| Crystal | Symmetry | Functional | MLIP-relaxed volume (no DFT relaxation) [A^3/atom] | MLIP formation energy (MLIP-relaxed structure, no DFT relaxation) [eV atom⁻¹] | Machine-learned force field energy above the hull of competing phases (MLFF-optimised geometry, not optimised by DFT) [meV/atom] |
|---|---|---|---|---|---|
| triclinic lanthanum iron oxide La₄Fe₆O₁₅ | P1 | a learned potential, on a structure that the potential relaxed and DFT didn't | 13.44 | -2.560 | 90 |